DFT results

## Cs2PtAu2(CN)4 in C2/m
r²SCANh results
calculated E_gap: 3.10 eV